compound & case & theory & remark & activation energy of the defect's diffusivity at charge +2, 100 to 400 °C [eV] & log10 of the Arrhenius prefactor of the diffusivity in cm²/s for charge +2 between 100 and 400 °C \\
\hline
an O vacancy in amorphous InGaZnO4 & 168-atom sample no. 8 & r2SCAN + transition-state theory & a learned potential made the glass; not checked against measurements; corrected for the glass's own relaxation; a lower path may be missing & 1.26 & -1.8 \\